Compound & Symmetry & System & Method & Remark & Result \\
\hline
NbZrTi2O8 & P-4m2 & - & DFT-r2SCAN & doubtful & electronic density of states near the Fermi level (within about 0.4 eV) 0.303 states/eV per atom; degree of spin polarisation around EF 87.26 % \\
Co2Ni3Si10 & I4/mmm, #139 & - & MACE-MPA-0 (machine-learned potential) & - & modulus of rigidity (Hill average) 63.26 GPa; E_VRH 170.5 GPa; C11 282.8 GPa; C12 116.9 GPa; C13 159.1 GPa; C33 237.8 GPa \\
AsIn2N & P3m1, #156 & - & DFT-r2SCAN & - & computed bandgap energy 0.00 eV \\
B33 HfPt & Cmcm & - & rSCAN & - & electronic density of states near the Fermi level (within about 0.2 eV) 0.435 states/eV per atom; mean magnitude of the group velocity on the Fermi surface 4.437 10⁵ m/s \\
SSe5Zn6 & P3m1, #156 & - & DFT-PBEsol & - & wavenumber of the lowest-lying optical phonon at the Brillouin zone centre (negative if imaginary) 32.74 cm-1 \\
FK3Te & Pm-3m, #221 & ε_biax = -2.4% in the (001) plane & DFT-PBEsol & - & computed bandgap energy 2.52 eV \\
CdZnO2 & Pmc21 & +0.75% biaxial strain in the (010) plane & PET-OMat-S (machine-learned potential) & without LO-TO splitting & highest optical phonon frequency at Γ 495 cm-1 \\
In2AsSb & P3m1 & - & SevenNet-l3i5 (machine-learned potential) & - & wavenumber of the lowest-lying optical phonon at the Brillouin zone centre (negative if imaginary) 38.20 cm-1 \\